First-principles data

optB88-vdW//rev-vdW-DF2 gives AlI* -> Al* + I* on Al/Ir-terminated IrAl (110) (remark: this method puts whole depositions too far uphill) a reaction energy (each species adsorbed separately) of 0.33 eV.
RPBE//r2SCAN+rVV10 gives the etch step NF3(g) → F (on 3 Ag) + NF2 (near the surface, with no covalent bond to it) (NF3 breaking its N-F bond) on uncovered Ag(111) surface (1.15 nm² cell) (remark: not checked against measurements; the path was followed in a higher electronic state) a reaction energy (from the separated reactants to the product) of -0.50 eV.
rev-vdW-DF2//r2SCAN+rVV10 predicts that the reaction N-SiH(NMe2)2* + NH2 → N-Si(NMe2)2* + NH3 (hydrogen abstraction by a radical; following N-H* + SiH(NMe2)3 → N-SiH(NMe2)2* + HNMe2; the grafted Si is bonded to one NH of the surface) on (0001) face of β-Si3N4 bearing 6.0 NH2 and 6.0 NH per 100 Å² (1.50 nm² cell) (remark: not checked against measurements) has a reaction energy (from the separated reactants to the separated products) of -0.89 eV, a reaction energy (from the separated reactants to the separated products, at the best site found) of -0.94 eV, a reaction energy (from the separated reactants to the adsorbed products, before desorption) of -1.16 eV and a desorption energy of the gaseous product of 0.27 eV.
optB88-vdW//rev-vdW-DF2 gives the reaction MoH2Cp2* + O* → MoH2(Cp)* + cyclo[CH(O)CHCHCHCH]* on Mo(110) (remark: this method puts whole depositions too far uphill) a reaction energy (each species adsorbed separately) of -0.32 eV.
rev-vdW-DF2//r2SCAN+rVV10 gives the reaction OH* + aniline → NHPh* + H2O on a-Al2O3 with a surface OH coverage of 7.2 per nm² (1.11 nm² cell) (remark: not checked against measurements; one patch of a glass that a learned potential made; the slab has a lower form) a reaction energy (from the separated reactants to the adsorbed products) of -0.26 eV, a reaction energy (from the separated reactants to the separated products) of 0.31 eV and a desorption energy of the gaseous product of 0.57 eV.
rev-vdW-DF2//r2SCAN+rVV10 predicts that the reaction Hacac → acac* + H* (by O-H scission; Hacac = acetylacetone (enol)) on model native oxide of Mo: a-MoO3, 4.1 OH nm⁻² (1.46 nm² cell) (remark: not checked against measurements; one patch of a glass that a learned potential made; the product is barely a minimum) has a reaction energy (from the separated reactants to the adsorbed products) of -0.44 eV.
rev-vdW-DF2//r2SCAN+rVV10 predicts that the reaction HfCp2Me2 → Hf(C5H5)2Me* + Me* (HfCp2Me2 = bis(cyclopentadienyl)dimethylhafnium) on Ru (0001), bare (1.01 nm² cell) (remark: not checked against measurements) has a reaction energy (from the separated reactants to the adsorbed products) of -2.76 eV.
ωB97M-V//r2SCAN+rVV10 predicts that the reaction SiHCl(g) → SiHCl* (addition to dangling bonds; one Si atom bonds to the bare site) at a bare Si atom on otherwise H-covered 4H-SiC(0001) (a neighbouring Si bears H, 0.98 nm² cell) (remark: not checked against measurements) has a reaction energy (from the separated reactants to the product) of -2.10 eV.
ωB97M-V//r2SCAN+rVV10 with a CCSD(T) cluster correction predicts that the reaction O-H* + SiMe2(NMe2)2 → O-SiMe2(NMe2)* + HNMe2 (first ligand exchange) on α-cristobalite SiO2(101) with 4.9 single Si-OH groups per nm² (1.63 nm² cell) (remark: not checked against measurements; the by-product is still bonded) has a reaction energy (from the separated reactants to the adsorbed products, before desorption) of -0.51 eV.
rev-vdW-DF2 gives CH3CH2CHC(ads) → CH3CHCHC(ads) + H(ads) on Al-terminated θ-phase CuAl2(001) (remark: not checked against measurements) a reaction energy (each species adsorbed separately) of 0.21 eV.
RPBE//r2SCAN+rVV10 predicts that the etch step *WBr + *Br → WBr2(g) (the W is an adatom, and takes Br from the terrace) on W(110) with a terrace Br density of 3.5 per nm² (1.13 nm² cell) (remark: not checked against measurements; its electronic state is in doubt) has a reaction energy (to the adsorbed products, before desorption) of 0.02 eV.
optB88-vdW//r2SCAN+rVV10 gives the reaction Hf(NMe2)4 → HfC8H24N4(H)* (in which the surface's O-H bond parts, with what it took from the surface in brackets; Hf(NMe2)4 = tetrakis(dimethylamido)hafnium) at a full inhibitor layer of hexanethiol (bound by HexSH + OH* → C6H13S* + H2O; 4.2 per nm²) on a-HfO2 with a surface OH coverage of 6.7 per nm² (1.19 nm² cell) (remark: not checked against measurements; one patch of a glass that a learned potential made; other bonds change too) a reaction energy (from the separated reactants to the adsorbed products) of -0.59 eV.
r2SCAN+rVV10//rev-vdW-DF2 gives the reaction Ir(hfac)* + H* → Ir* + Hhfac* on Ir(211) (Hhfac: hexafluoroacetylacetone (enol), hfac: hexafluoroacetylacetonate) (remark: this method puts whole depositions too far uphill) a reaction energy (each species adsorbed separately) of 0.51 eV.
HSE06-D3(BJ)//r2SCAN+rVV10 predicts that the reaction [C2H5O]* + MoCl5 → Cl* + [C2H5O]MoCl4 at a full inhibitor layer of ethanol (bound by EtOH + OH* → C2H5O* + H2O; 4.7 per nm²), less one molecule per cell, on a-Ta2O5 with a surface OH coverage of 4.7 per nm² (1.27 nm² cell) (remark: not checked against measurements; one patch of a glass that a learned potential made; the separated products may be too high; the slab has a lower form) has a reaction energy (from the separated reactants to the separated products) of -0.33 eV.
RPBE//rev-vdW-DF2 gives the dissociation of adsorbed CH3NHCH2 into adsorbed CH3NHCH and H on Ni(111) (remark: not checked against measurements) a reaction energy (each species adsorbed separately) of 0.01 eV.
RPBE//rev-vdW-DF2 predicts that the reaction MoO2(NH3)Cl* → MoO2(NH3)* + Cl* on Mo/N-terminated β-Mo2N(001) (remark: this method puts whole depositions too far uphill) has a reaction energy (each species adsorbed separately) of -0.27 eV.
r2SCAN on r2SCAN+rVV10 geometries gives the reaction Si-CH3 + H2O → Si-OH + CH4 of one molecule with one Si-CH3 bond in amorphous hydrogenated silicon carbide (a-SiC:H) containing 42 at.% hydrogen (Si40C44H60 model) (at one 1.88 Å bond picked as typical, with the attacked Si bonded to 4 C, and the leaving C to 3 H and 1 Si at angles of 106°, 108° and 120° to the bond) (remark: the same calculation in r2SCAN+rVV10 missed its lab check on reaction energies; the glass is a bond-switching model) a reaction energy (from the free gas and the empty glass, with the by-product removed to the gas, negative if favourable) of -1.35 eV.
r2SCAN+rVV10//rev-vdW-DF2 gives the reaction COH* → CO* + H* on Si-terminated hexagonal MoSi2(10-11) (remark: not checked against measurements) a reaction energy (each species adsorbed separately) of -1.02 eV.
r2SCAN+rVV10 predicts that the reaction Si-H* + Si2H6 → Si-SiH2(SiH3)* + H2 on Si0.5Ge0.5(100)-(2×1), with one H on each dimer atom (1.22 nm² cell) (remark: not checked against measurements; one random arrangement of the alloy; other bonds change too) has a reaction energy (from the separated reactants to the adsorbed products) of -0.33 eV, a reaction energy (from the separated reactants to the separated products) of -0.32 eV and a desorption energy of the gaseous product of 0.01 eV.
RPBE//rev-vdW-DF2 predicts that SiI2CH2CHCH2(ads) → CH2CHCH2(ads) + SiI2(ads) on PtSi(011) with Si termination, axes b < a < c (remark: not checked against measurements) has a reaction energy (each species adsorbed separately) of 0.33 eV.
rev-vdW-DF2 gives the reaction H2* + Br* → HBr* + H* on Si/Ti-terminated C54-TiSi2(131) (axes a < b < c) (remark: not checked against measurements) a reaction energy (each species adsorbed separately) of 2.01 eV.
rev-vdW-DF2 gives the elementary step *BH → *B + *H on Rh(211) (remark: not checked against measurements) a reaction energy (each species adsorbed separately) of -0.29 eV.
r2SCAN+rVV10//rev-vdW-DF2 gives the surface reaction SiHI2* → SiHI* + I* on the Si-terminated MnP-type RhSi(011) surface (axes b < a < c) (remark: not checked against measurements) a reaction energy (each species adsorbed separately) of -0.26 eV.
RPBE//rev-vdW-DF2 predicts that CHCC* → CH* + C2* on Al-terminated Al3Ta(110) (remark: not checked against measurements) has a reaction energy (each species adsorbed separately) of 1.46 eV.
r2SCAN+rVV10//rev-vdW-DF2 gives surface decomposition of SiFI3* to SiFI2* + I* on the Si termination of NiSi2(111) (remark: not checked against measurements) a reaction energy (each species adsorbed separately) of -1.29 eV.
rev-vdW-DF2//r2SCAN+rVV10 predicts that the reaction Ru(dmbd)(CO)3 → Ru(dmbd)(CO)2* + CO* (Ru(dmbd)(CO)3 = tricarbonyl(2,3-dimethylbutadiene)ruthenium) at a full inhibitor layer of ethanol (bound by EtOH → C2H5O* + ½ H2; 4.7 per nm²), less one molecule per cell, on bare Cu(111) (1.48 nm² cell) (remark: not checked against measurements; the inhibitors move aside, over an unknown barrier) has a reaction energy (from the separated reactants to the adsorbed products) of 0.30 eV.
rev-vdW-DF2//r2SCAN+rVV10 predicts that the reaction SiH2(g) → SiH2* (addition to dangling bonds; the Si atom bridges the two sites) at neighbouring atoms of two dimers in one row (bare Ge and bare Ge) on clean Ge(001) 2×1 (2.56 nm² cell) (remark: not checked against measurements; a structure isn't fully relaxed) has a reaction energy (from the separated reactants to the product) of -2.68 eV.
optB88-vdW//rev-vdW-DF2 gives the reaction Al(C2H5)* + H* → Al* + C2H6* on Al-terminated RuAl(100) (remark: this method puts whole depositions too far uphill) a reaction energy (each species adsorbed separately) of -0.26 eV.
optB88-vdW//rev-vdW-DF2 predicts that bond scission in SiIN(CH3)2* to give N(CH3)2* and SiI* on ZrSi2(021) with Si termination (axis convention c < a < b) (remark: not checked against measurements) has a reaction energy (each species adsorbed separately) of -0.67 eV.
RPBE//rev-vdW-DF2 gives surface decomposition of SiCl2I* to SiCl2* + I* on the Si termination of NbSi2(10-12) (remark: not checked against measurements) a reaction energy (each species adsorbed separately) of -0.48 eV.
rev-vdW-DF2//r2SCAN+rVV10 gives the etch step *AlBr + *Br → AlBr2(g) (the Al is an adatom, and takes Br from the terrace) on NiAl(110) with 4.3 Br per nm² on its terrace (0.92 nm² cell) (remark: not checked against measurements) a reaction energy (to the adsorbed products, before desorption) of -0.27 eV and a reaction energy (to the adsorbed product in its lowest form found) of -0.32 eV.
r2SCAN+rVV10 gives the reaction phenol → C6H5O* + H* (by C-H scission, on the surface's metal atoms) on bare (100) face of TiN (1.16 nm² cell) (remark: not checked against measurements) a reaction energy (from the separated reactants to the adsorbed products, with the surface annealed) of -0.45 eV.